Simulation summary

At the DFT-PBE level, the (110) surface of BeZnO2 (I-42d) (7.6 Å film) shows a surface energy per unit area of 1.03 J/m2.
According to PET-OMat-S (machine-learned potential), a (010)-oriented surface of intermetallic TiTaAl₄ (Amm2, #38) (3.9 Å film) has a surface energy per unit area of 1.75 J/m2.
According to vdW-DF-cx, a (112̄0)-oriented surface of CCrMoN (P3m1, #156) (4.2 Å film) (remark: doubtful: it includes the strain energy of another functional's geometry) has a surface energy per unit area of 3.22 J/m2.
According to DFT-PBE, a (110)-oriented surface of B2 CuY (14.7 Å film) has a surface energy per unit area of 1.06 J/m2.
According to DFT-PBEsol, the (010) surface of Mg3Cu5 (Amm2) (17.9 Å film) has a surface energy per unit area of 1.49 J/m2.
According to DFT-PBEsol, a (101̄0)-oriented surface of C₂MoSi (P6₃mc, #186) (13.4 Å film) has a surface energy per unit area of 1.80 J/m2.
At the PET-MAD-S 1.6 (machine-learned potential) level, a (112̄0)-oriented surface of calcium hydride chloride (P6₃/mmc, #194) (7.7 Å film) shows a surface energy per unit area of 0.58 J/m2.
At the DFT-PBEsol level, a (112̄0)-oriented surface of NiAs-type lanthanum monoiodide (8.0 Å film) (remark: doubtful: it includes the strain energy of another functional's geometry) shows a surface energy per unit area of 0.73 J/m2.
At the DFT-PBEsol level, a (001)-oriented surface of orthorhombic platinum silicide (Pnma, #62) (5.9 Å film) shows a surface energy per unit area of 1.69 J/m2.
At the DFT-PBEsol level, a (112̄0)-oriented surface of lithium thioindate (R3m, #160) (5.6 Å film) shows a surface energy per unit area of 0.48 J/m2.
According to DFT (LDA), a (110)-oriented surface of CN₂Ti₂Zr (I4mm, #107) (4.4 Å film) (remark: doubtful: it includes the strain energy of another functional's geometry) has a surface energy per unit area of 1.97 J/m2.
According to DFT-PBEsol, a (001)-oriented surface of TiRuGe (titanium ruthenium germanide) (P4/nmm, #129) (12.1 Å film) has a surface energy per unit area of 1.04 J/m2.
According to DFT-PBE, a (001)-oriented surface of intermetallic NiAl₂ (Immm, #71) (16.0 Å film) has a surface energy per unit area of 1.56 J/m2.
According to DFT (r2SCAN), a (001)-oriented surface of alpha-CrO₄Sr₂ (6.3 Å film) has a surface energy per unit area of 0.70 J/m2.
According to PET-OMAD-S (machine-learned potential), a (110)-oriented surface of sodium carbide (I4₁/acd, #142) (11.9 Å film) has a surface energy per unit area of 0.45 J/m2.
At the WC level, the (0001) surface of hcp Pb (P63/mmc) (11.7 Å film) shows a surface energy per unit area of 0.39 J/m2. When Pb (fcc, Fm-3m) is measured, the mean surface energy is 0.56 J/m².
At the DFT (r2SCAN) level, a (112̄0)-oriented surface of Hg₂SSe (P3m1, #156) (4.2 Å film) shows a surface energy per unit area of 0.15 J/m2.
According to DFT-PBEsol, a (0001)-oriented surface of tantalum digermanide (P6₂22, #180) (9.0 Å film) has a surface energy per unit area of 2.06 J/m2.
At the WC level, a (112̄0)-oriented surface of AsIn₂P (P3m1, #156) (4.3 Å film) (remark: doubtful: it includes the strain energy of another functional's geometry) shows a surface energy per unit area of 0.49 J/m2.
According to DFT-PBE, the (100) surface of orthorhombic MgSiN2 (Pna21) (5.3 Å film) has a surface energy per unit area of 1.69 J/m2.
According to DFT-PBE, a (101)-oriented surface of LaFe₂Ge₂ (lanthanum iron germanide) (I4/mmm, #139) (3.8 Å film) (remark: doubtful) has a surface energy per unit area of 1.47 J/m2.
At the PET-OMAD-S (machine-learned potential) level, the (001) surface of PbBi (Fm-3m) (9.6 Å film) shows a surface energy per unit area of 0.30 J/m2.
At the SevenNet-0 (machine-learned potential) level, a (100)-oriented surface of intermetallic TlInBi₂ (Pmma, #51) (7.2 Å film) shows a surface energy per unit area of 0.21 J/m2.
At the DFT-PBE level, the (001) surface of ZnAs (Pbca) (7.6 Å film) shows a surface energy per unit area of 0.37 J/m2.
According to DFT-PBE, a (110)-oriented surface of intermetallic Fe₂CoNi (P4/mmm, #123) (6.8 Å film) (remark: doubtful: it includes the strain energy of another functional's geometry) has a surface energy per unit area of 2.49 J/m2.
At the PET-OMAD-S (machine-learned potential) level, a (010)-oriented surface of wurtzite-derived magnesium germanium nitride (13.2 Å film) shows a surface energy per unit area of 1.77 J/m2.
According to vdW-DF-cx, the (100) surface of Y2Pd2Pb (P4/mbm) (7.7 Å film) has a surface energy per unit area of 1.52 J/m2.
According to DFT-PBEsol, a (112̄0)-oriented surface of CIn₂Te (R3m, #160) (3.9 Å film) has a surface energy per unit area of 0.48 J/m2.
At the DFT (LDA) level, a (110)-oriented surface of CSi₄ (C2/m, #12) (4.8 Å film) (remark: doubtful: it includes the strain energy of another functional's geometry) shows a surface energy per unit area of 1.19 J/m2.
According to PET-OMat-S (machine-learned potential), a (112̄0)-oriented surface of B₃N₂P (P3m1, #156) (8.3 Å film) has a surface energy per unit area of 0.42 J/m2.
At the MACE-MPA-0 (machine-learned potential) level, a (100)-oriented surface of HfNiSi₂ (hafnium nickel silicide) (Pmn2₁, #31) (3.8 Å film) shows a surface energy per unit area of 1.51 J/m2.
According to PET-MAD-S 1.6 (machine-learned potential), a (001)-oriented surface of intermetallic GaHg (P2₁3, #198) (8.6 Å film) has a surface energy per unit area of 0.05 J/m2.